Calculated properties

When V5Cr4Ru [P4/mmm] is calculated with r2SCAN, the average interband ε₂ between 800 and 2500 nm is 24.

When monoclinic Zr2CoIrAs2 [Pm] is calculated with r2SCAN shifted to the HSE06 gap, the theoretical absorption onset relative to the band gap is 0.33 eV, the E_onset (direct absorption, α = 10/μm) is 2.38 eV, the direct-transition absorption coefficient α(589 nm) is 4.2 per μm and the ideal solar cell efficiency for a 0.5 μm thick absorber with direct absorption only is 20.3 %.